VW$_3$Se$_7$Te (P3m1) was studied in rMGGAC, where its density of states within about 0.4 eV of the Fermi level equals 0.091 states/eV per atom, its spin polarisation near the Fermi level equals -34.30 % and its largest spin moment on one atom equals 1.078 μB.